Simulation summary

We ran PBE+U on Na₂V₆O₁₅ in #8 and found that its volume is 13 Å³/atom. When CdCu₂O₃ in #156 (-0.8% isotropic strain within the (0001) plane) is calculated with SevenNet-l3i5 (machine-learned potential), the volume is 13 Å³/atom. When B₂AsSb in #156 (-1.6% isotropic strain within the (0001) plane) is calculated with DFT (PBEsol), the volume is 15 Å³/atom. We ran DFT (PBEsol) on PbSiGe₂ in #25 (-1.6% [100] uniaxial strain) and found that its volume is 26 Å³/atom. When CoNiSi in #156 is calculated with MACE-MPA-0 (machine-learned potential), the volume is 11 Å³/atom. We ran DFT (PBEsol) on NbMoN₂ in #187 and found that its volume is 10 Å³/atom. We ran DFT (PBEsol) on Be₄La₂YScO₁₀ in #1 (-1% [001] uniaxial strain) and found that its volume is 11 Å³/atom. We ran DFT (PBE) on In₂AlN₂Sb in #119 and found that its volume is 19 Å³/atom. We ran SevenNet-0 (machine-learned potential) on CaPd₂Ge₂ in #139 (pressure: 8 GPa) and found that its volume is 18 Å³/atom. We ran MACE-MPA-0+D3(BJ) (machine-learned potential) on PbMg₂I₆ in #160 and found that its volume is 36 Å³/atom. We ran DFT-LDA on zinc blende gallium antimonide (+0.75% [110] uniaxial strain) and found that its volume is 28 Å³/atom. When Ga₂Al₂N₃P in #25 is calculated with PET-OMAD-S (machine-learned potential), the volume is 13 Å³/atom.